With r2SCAN, we obtain for P substituting for Te (site 2 of 2) in Cd5SeTe4 (I-4m2) (1 in 12) a substitution energy of 1.81 eV.
Calculations on a boron atom occupying a phosphorus lattice site in Zr<sub>2</sub>ScP (Cmcm) (sublattice concentration 1/6) with r²SCAN+SOC (remark: doubtful: it includes the strain energy of another functional's geometry) yield a substitution energy of 2.68 eV.
Calculations on Sb substituting for P (3-fold site) in MgP2 (Cmce) (1 in 48) with r²SCAN+rVV10 yield a substitution energy of 1.02 eV.
Calculations on Mg substituting for Zn in LiNbO3-type ZnSnO3 (R3c) (1 in 8) with SG4 yield a substitution energy of -2.76 eV.
Calculations on a gold atom occupying a magnesium lattice site in Sn<sub>2</sub>LaMg (I-42m) (sublattice concentration 1/8) with HSE06 yield a substitution energy of 0.20 eV.
With PBEsol, we obtain for S substituting for P (site 1 of 2) in In6P2As3Sb (P1) (1 in 4) (remark: doubtful) a substitution energy of -0.24 eV.
With optB88-vdW, we obtain for an arsenic atom occupying a mercury lattice site in montroydite (mercury(II) oxide) (Pnma) (sublattice concentration 1/16) (remark: doubtful: it includes the strain energy of another functional's geometry) a substitution energy of -0.99 eV.
Calculations on In substituting for Sn in Mg7Sn (I4/mmm) (1 in 9) with LDA (remark: doubtful: it includes the strain energy of another functional's geometry) yield a substitution energy of 0.17 eV.